1. Zr2NiAl [P21/m]: DFT-r2SCAN field gradient Vzz (Ni) -2.20 ×10²¹ V/m², field gradient's asymmetry (Ni) 0.75, quadrupole coupling size (Ni) 8.60 MHz, highest NQR line (Ni) 4.68 MHz, field gradient Vzz (Al) -2.07 ×10²¹ V/m², field gradient's asymmetry (Al) 0.29
2. boussingaultite ((NH4)2Mg(SO4)2·6H2O): r2SCAN+rVV10 electron mass (at 6° from [10−1]) 0.53 m_e, electron mass (at 21° from the normal to the bc plane) 0.54 m_e, electron mass (along b) 0.55 m_e